Calculated properties

| compound | space group | case | method | result |
|---|---|---|---|---|
| ZrAu$_2$ (100) surface | No. 139 | 7.1 Å thick | MACE-MPA-0 (machine-learned potential) | surface energy 1.5 J/m2 |
| ScCr2AlS6 | R3 | - | BEEF-vdW | largest spin moment on one atom 2.912 μB |
| KNaGdTaO$_5$ (100) surface | No. 129 | 8.5 Å thick | HISS | largest spin moment on one atom 6.950 μB |
| Zr6PtPd | I4/mmm | (100) surface, 9.3 Å film | HSE06 | density of states within about 0.2 eV of the Fermi level 0.697 states/eV per atom |
| orthorhombic KCNS (010) surface | - | 6.6 Å thick | HSE06@PBE | theoretical smallest direct gap 5.470 eV |
| bismuth indate (BiInO$_3$) | No. 62 | indium-site thallium, substitution level 1/8 | HSE06 | theoretical widest gap near the Fermi level 3.199 eV; theoretical gap between filled and empty levels 3.199 eV |
| HfH$_2$Se$_2$ (110) surface | No. 12 | 13.2 Å thick | LDA | theoretical band gap 1.0 eV |
| Rb5Hg19 | I4/m | neutral Hg interstitial, 24-atom cell | vdW-DF-C09 | density of states within about 0.4 eV of the Fermi level 0.357 states/eV per atom |